Calculated properties

At the r²SCAN level, Ag4C4N4Te3S (space group Pm, no. 6) (+4.5% biaxial strain in the (001) plane, other dimensions held) shows a median photon energy of the optical transitions of 5.624 eV.
According to r²SCAN, hexagonal diamond Si (space group P63/mmc) has a median photon energy of the optical transitions of 4.199 eV and an energy difference ΔE with respect to the P43212 phase of -194.8 meV/atom.
At the TASK level, Al4GeO4 (space group Cmc21, no. 36) shows a median photon energy of the optical transitions of 7.662 eV.
At the r²SCAN level, Li2TaBiO6 (space group R3, no. 146) (+3% shear strain between [0001] and [11-20]) shows a median photon energy of the optical transitions of 6.291 eV, an energy relative to the unstrained structure of 3.184 meV/atom and a shear stress τ of 3.069 GPa.
According to r²SCAN, NaCuSe (space group Cmme, no. 67) (-1% biaxial strain in the (001) plane) (remark: doubtful: it relaxed to a cell whose proportions differ from the given one's by over 8%) has a median photon energy of the optical transitions of 5.353 eV, an energy relative to the unstrained structure of 0.139 meV/atom and an average in-plane normal stress (+ tensile, − compressive) of -0.150 GPa.
At the Hartree-Fock level, Cs4Te3Se (space group Pm, no. 6) shows a median photon energy of the optical transitions of 12.02 eV.
At the HSE06+BSE level, Al6TeSe2S3 (space group P3m1, no. 156) (on the lattice of Ga6TeSe2S3) shows a median photon energy of the optical transitions of 5.315 eV.
According to mTASK, Pb2SnTi3O9 (space group Cmmm, no. 65) has a median photon energy of the optical transitions of 6.573 eV.
At the rev-vdW-DF2 level, GaBr2 (space group C2/m, no. 12) (at 3 GPa) shows a median photon energy of the optical transitions of 5.920 eV.
According to r2SCAN+rVV10, TlI-type SnS (-0.8% uniaxial strain along [010]) has a median photon energy of the optical transitions of 2.818 eV, an energy relative to the unstrained structure of 0.298 meV/atom and an applied uniaxial stress (σ > 0 for tension) of -0.446 GPa.
According to r2SCAN+D3(BJ), Kr (space group Im-3m) has a median photon energy of the optical transitions of 13.39 eV and a total energy relative to the hexagonal close-packed (A3) phase of 6.10 meV/atom.
At the HSE06+BSE level, Sn3HfS3Se5 (space group P3m1, no. 156) (+2% biaxial strain in the (0001) plane) shows a median photon energy of the optical transitions of 4.367 eV.
According to HSE06+BSE, SiGe (space group P-4m2, no. 115) (+1.5% biaxial strain in the (100) plane) has a median photon energy of the optical transitions of 3.697 eV.
According to mBEEF, Sr2CaAsPO8 (space group R3m) has a median photon energy of the optical transitions of 11.71 eV.
According to GW (G0W0@HSE06), CdTiO3 (space group Pnma) has a median photon energy of the optical transitions of 7.124 eV.
At the PBEsol level, ScGa2InN4 (space group Pmm2, no. 25) shows a median photon energy of the optical transitions of 5.689 eV.
At the PBEsol level, CaGeC2O6 (space group R-3, no. 148) (on the lattice of CaSnC2O6) shows a median photon energy of the optical transitions of 7.000 eV.
At the r²SCAN level, NaLiRaSnSe4 (space group I-4, no. 82) (-1.6% biaxial strain in the (001) plane) shows a median photon energy of the optical transitions of 5.796 eV, an energy relative to the unstrained structure of 3.032 meV/atom and an average in-plane normal stress (+ tensile, − compressive) of -1.063 GPa.
According to HSE06+BSE, B3 ZnO (+1.12% shear strain between [110] and [001]) has a median photon energy of the optical transitions of 7.827 eV.
At the PBEsol level, LiCa2AgCl6 (space group R3) (at 2 GPa) shows a median photon energy of the optical transitions of 8.823 eV.
According to r2SCAN+D3(BJ), SeOCl2 (space group P21/m) (at 2 GPa) has a median photon energy of the optical transitions of 5.836 eV.
At the TASK level, BaZrF6 (space group Fm-3m, no. 225) shows a median photon energy of the optical transitions of 15.52 eV.
At the r²SCAN level, Ba2LaAcO4Br2 (space group Amm2) (on the lattice of Ba2LaAcO4I2) shows a median photon energy of the optical transitions of 8.379 eV.
At the N12 level, AgCuIn2S4 (space group I-42m, no. 121) (+3.38% shear strain between [001] and [110]) shows a median photon energy of the optical transitions of 4.484 eV, an energy relative to the unstrained structure of 2.546 meV/atom and a shear stress τ of 1.083 GPa.